Calculated properties

Hf3WSi2 (space group C2, No. 5)
functional: PET-MAD-S 1.6 (machine-learned potential)
modulus of rigidity (Hill average): 99.34 GPa
polycrystalline Young's modulus (Hill): 245.5 GPa
Poisson's ratio νH in the Hill approximation: 0.235
longitudinal acoustic velocity (polycrystalline average): 4.801 km s⁻¹
polycrystalline transverse sound velocity: 2.824 km s⁻¹
Debye temperature ΘD from the average sound velocity: 360.8 K

Mg6LuSc (space group P-6m2, No. 187), +3.6% [11-20]/[0001] shear strain
functional: PET-OMAD-S (machine-learned potential)
elastic strain energy: 1.958 meV atom⁻¹
shearing stress (τ): 0.767 GPa